Simulation summary

crystal, space group, case, functional, remark, WF [eV]
Sn2HgBi2 intermetallic, P4/mbm, "(100) surface, 12.9 Å film", DFT (r2SCAN), doubtful, 4.08
V10Mn intermetallic, C2/m, "(100) surface, 6.9 Å film", DFT (r2SCAN), -, 3.88
hafnium titanium telluride (Hf2TiTe6), C2/m, "two-dimensional crystal, 2 layers", DFT (r2SCAN), -, 4.90
WPtAu intermetallic, P4/nmm, "(100) surface, 9.7 Å film", DFT-PBEsol, -, 4.83
BaAg2Al intermetallic, -, "(11-20) surface slab, about 11 Å thick (on the ordered crystal's own axes), with Cu for the outermost Ag", BLYP, -, 2.32
AgAl intermetallic, C2/m, "(100) surface, 4.1 Å film", hybrid DFT (HSE06), -, 4.26
TiAuAl intermetallic, I4mm, "(110) surface, 10.4 Å film", AM05, -, 4.05
Sn2SiGe2, C2/m, "(010) surface, 3.8 Å film", DFT-PBEsol, -, 4.51
La2Rh3Zn, P63/mmc, "(10-10) surface, 9.6 Å film", DFT (r2SCAN), -, 2.80
Sc3Pt2In intermetallic, P4/mmm, "(101) surface, 12.6 Å film", r2SCAN+SOC, -, 3.78
lanthanum ruthenium gallium carbide (La2Ru2Ga2C), -, "(100) surface slab, about 13 Å thick (on the ordered crystal's own axes), with Al for the outermost Ga", DFT (r2SCAN), -, 3.67
yttrium sulfide (YS), -, "(001) surface slab, about 11 Å thick", hybrid DFT (HSE06), doubtful: this k-mesh is coarse for a metal, 2.08
naquite (FeSi), -, "(001) surface, 4.4 Å film", DFT (r2SCAN), -, 4.35
rhodium boride (Rh2B), Pnma, "(010) surface, 3.8 Å film", hybrid DFT (HSE06), -, 4.66
HfVS2Te2, -, sheet, DFT (r2SCAN), -, 5.39
palladium nickel antimonide (Pd2NiSb6), P-31m, "(10-10) surface, 17.2 Å film", hybrid DFT (HSE06), -, 4.69